{"formula": "bare Ru(0001)", "case": "MoO2Cl2 adsorbed on a full inhibitor layer of acetylacetone (enol) (bound by Hacac → C5H7O2* + ½ H2; 2.5 per nm²), 1.57 nm² cell", "xc": "rev-vdW-DF2//r2SCAN+rVV10", "remark": "not checked against measurements", "energy of molecular adsorption, with negative values meaning bound [eV]": -0.77}
{"formula": "clean (010)-oriented NiSi surface (Pnma convention, b shorter than a and c)", "case": "C atom (bonded to H and 2 C) of intact adsorbed benzene, surface concentration Γ = 0.89 nm⁻²", "xc": "r2SCAN ΔSCF on r2SCAN+rVV10 geometries", "remark": "its lab check passed, but had no case like this; the thin slab distorts; the surface is metastable, as it has a lower form", "binding energy Eb of the carbon 1s level with respect to the Fermi energy after calibration to one experimental line [eV]": 284.08}
{"formula": "zinc- and zirconium-codoped wurtzite AlN, with 8.33% and 8.33% of cation sites occupied, respectively", "case": "(0001) film, biaxial strain ε = -2%, one Al40Zn4Zr4N48 quasirandom cell, no domain walls", "xc": "GGA-PBEsol", "remark": "not checked against measurements", "piezoelectric coefficient e33 [C/m2]": 1.48, "piezoelectric coefficient e31 [C/m2]": -0.81, "piezoelectric coefficient e15 [C/m2]": -0.51, "e31,eff of a substrate-clamped thin film [C/m2]": -1.32}
{"formula": "SrPdIn2", "sg": "Cmcm", "case": "r²SCAN geometry, a < c < b setting", "xc": "GGA-PBEsol", "ballistic-limit conductance per cross-sectional area, current crossing the (111) plane [×10¹⁵ S/m²]": 0.421}
{"formula": "titanium monosilicide (TiSi)", "sg": "Pnma", "case": "Ti_Si–Si_i complex, lowest-energy configuration found", "xc": "r²SCAN", "Ω_rel (supercell size: 96 sites) [Å3]": 24.9, "Bader net charge of the titanium atom in the antisite defect [e]": 0.81, "magnetic moment of the titanium antisite defect atom [μB]": 0.44, "Bader charge of the Si interstitial [e]": -1.27}
{"formula": "reaction Si(CH3)2(N(C(CH3)(NCH3))(CH3))* → Me-amd* + Si(CH3)2* on Cu(111)", "case": "Me-amd: N,N'-dimethylacetamidinate", "xc": "harmonic transition-state theory on r2SCAN+rVV10//rev-vdW-DF2", "remark": "the same calculation in rev-vdW-DF2 missed its lab check on barriers", "200 °C forward rate constant, log10(k/s⁻¹)": 6.4, "300 °C forward rate constant, log10(k/s⁻¹)": 7.6, "400 °C forward rate constant, log10(k/s⁻¹)": 8.4, "log10 kb (s⁻¹ per site, unit coverages) at 300 °C": 9.9}
{"formula": "gaseous Ru(allyl)I⁺", "case": "doublet, cation of: (allyl)iodoruthenium", "xc": "ωB97X-D3(BJ)", "remark": "a ground state's spin is unsure", "center-to-ligand d_min(Ru–C) [angstrom]": 2.073, "maximum Ru–C distance (central atom to ligand) [angstrom]": 2.109, "distance between Ru and I [angstrom]": 2.436, "I-Ru-allyl angle [degrees]": 105}
{"formula": "unpassivated, adsorbate-free Si(001) surface, 2×1", "case": "reaction SiH2Cl2(g) → SiHCl2* + H* (dissociative adsorption) at neighbouring atoms of two dimers in one row (bare Ge and bare Ge), 2.36 nm² slab cell", "xc": "transition-state theory on rev-vdW-DF2//r2SCAN+rVV10", "remark": "r2SCAN+rVV10 missed its lab check on barriers; a state with two lone dangling bonds may have a lower, spin-polarized form", "log10 k_ads→TS (k in s⁻¹) at 800 °C": 9.6, "log10 k_ads→TS (k in s⁻¹) at 1000 °C": 10.0}
{"formula": "gas-phase protolysis Ni(CH2CHCH2)Cp + HI → Ni(CH2CHCH2)I + CpH", "xc": "ωB97X-D3(BJ)", "ΔrS(298 K, 1 bar) [J/(mol K)]": 43.2, "ΔZPE of reaction [kJ mol⁻¹]": 10.5}
{"formula": "scission of chain-like *C6 into *CCCC and *C2 on the Al/Ir-terminated (110) facet of IrAl", "case": "chain-C6: a chain of bare carbon atoms", "xc": "optB88-vdW//rev-vdW-DF2", "remark": "not checked against measurements", "reaction energy with each species adsorbed separately [eV]": -0.17}
{"formula": "HZO (HfZrO4)", "sg": "P2_1", "case": "titanium incorporated on the zirconium sublattice (Ti_Zr), alloy with ordered site occupancies", "xc": "DD-RSH-CAM", "remark": "less sure for a partly filled d or f shell; the carriers may be the host's own; a charge may not be stable; this method missed its lab check", "(2+/0) charge transition level above the VBM [eV]": 1.68, "(2+/0) charge transition level below the CBM [eV]": 5.06}
{"formula": "Ru(acac)3 adsorbed on Al-terminated RuAl(100)", "case": "acac: acetylacetonate", "xc": "RPBE//rev-vdW-DF2", "remark": "the same calculation in rev-vdW-DF2 missed its lab check", "adsorption energy, with more negative values meaning stronger binding [eV]": -0.87, "formation energy ΔEf with respect to solid ruthenium and gaseous CH4, H2O and H2 [eV]": 19.10}
{"formula": "free-standing ZrO2 slab (parent phase: monoclinic P21/c, orientation: (-101), cation layers: 8)", "case": "each face with 3 extra O in peroxide form per 35 Å² surface cell", "xc": "r2SCAN+rVV10", "remark": "not checked against measurements", "mean QTAIM charge of the cations in cation plane 1 from the surface (top and bottom averaged) [e]": 2.62, "mean QTAIM charge of the cations in cation plane 2 from the surface (top and bottom averaged) [e]": 2.66, "mean QTAIM charge of the cations in cation plane 3 from the surface (top and bottom averaged) [e]": 2.68, "mean QTAIM charge of the cations in cation plane 4 from the surface (top and bottom averaged) [e]": 2.67}
{"formula": "near-interface Si dangling bond (back bonds: 2 Si, 1 O) in a Hf0.5Zr0.5O2/SiO2/Si(001) stack", "case": "0.6 Å into the Si from interface 1, the upper (001) face of Si against SiO2, total charge 0, reaction: Si• + H2 → Si-H + H", "xc": "LC-ωPBE", "remark": "one path at one site in one model; the released atom ends up bonded, not free; the same calculation in HSE06 missed its lab check", "EIS − E(DB⁰) − E(H2, gas) [eV]": 0.15, "relative energy of the transition state (zero: separated neutral dangling bond and H2 gas molecule) [eV]": 1.25, "ΔEFS vs. DB⁰ + H2(g) [eV]": 0.35, "ΔE of reaction, isolated reactants to isolated products [eV]": 0.89}
{"formula": "SiICH2CHCH2(a) → CH2CHCH2(a) + SiI(a) at the Si-terminated NiSi2(111) surface", "xc": "rev-vdW-DF2", "remark": "this method missed its lab check; no saddle, as the path falls straight to the products", "Ea along the proposed path (from the adsorbed reactant) [eV]": 0.67}
{"formula": "reaction Mo(N(CH3)2)* → Mo(CH3NCH2)* + H* on Si-terminated Mo5Si3(110)", "xc": "rev-vdW-DF2", "remark": "this method puts whole depositions too far uphill", "reaction energy with each species adsorbed separately [eV]": 0.07}